compound & method & remark & electron injection barrier [eV] & hole injection barrier [eV] \\
\hline
Ti$_{2}$AlN(10$\bar{1}$0)/GaSb(110) interface & r2SCAN+rVV10 with HSE06 band edges & this method failed a lab check: a barrier's change between two metals on one substrate & 0.508 & 0.106 \\
YSi/Ge(001) interface & r2SCAN with HSE06 band edges & - & 0.240 & 0.412 \\